First-principles data

formula, symmetry, case, functional, result
GaAg₃I₆, No. 5, -, DFT-r2SCAN, magnetization M 0.00 μB/atom
Pt₃Y₂Si, No. 166, -, DFT-r2SCAN, enthalpy of formation -1.19 eV per atom
CdPd₉Ni₂Te₂, No. 123, -, DFT-r2SCAN, bulk modulus 139 GPa
Hg₄SiO₄, No. 2, -, r2SCAN+rVV10, volume 17.1 Å^3/atom
BaSiN₂, No. 64, -, DFT-r2SCAN, rigidity modulus 41 GPa; E 108 GPa
V3Se5, P-1, -, r2SCAN+rVV10, maximum local magnetic moment 1.84 μ_B; magnetization 0.36 T; Fermi-level spin polarization magnitude 94 %; E(lowest non-FM order) − E(FM) 16 meV per magnetic atom
AlMnCrC, No. 51, -, DFT-r2SCAN, volume 11.3 Å^3/atom
Mn2Fe2AlB4, Immm, (121) surface, DFT-r2SCAN, electron work function 4.83 eV
Hg₂AuRh₃Y₂, No. 65, -, r2SCAN+rVV10, magnetization M 0.00 μB/atom
nickel polonide, No. 129, "(102) surface plane, no spin", r2SCAN+rVV10, electron work function 4.37 eV
RuB₃, No. 11, -, DFT-r2SCAN, computed bandgap energy 0.00 eV
ordered Ta₀.₂₅Nb₀.₇₅N, No. 174, -, DFT-r2SCAN, volume 11.4 Å^3/atom
Ga7B3, Im-3, -, DFT-r2SCAN, volume 15.5 Å^3/atom
HgZnF4, I41/a, -, GW (G₀W₀@HSE06), computed bandgap energy 5.81 eV
Ag2RhSiSe5, P21/m, -, HSE06+D3, computed bandgap energy 1.58 eV
FeNi₄O₅, No. 87, -, r2SCAN+U, theoretical density 6.58 g/cm³; formation energy with respect to competing phases 33 meV/atom